{"compound": "neodymium indium germanide (Nd2InGe2)", "space_group": "No. 127", "method": "r²SCAN", "modulus of rigidity [GPa]": 37.7, "E [GPa]": 95.3, "Poisson's ratio ν": 0.26, "theoretical density [g/cm^3]": 7.34, "bulk modulus B [GPa]": 66.4, "elastic anisotropy index Aᵁ": 0.63}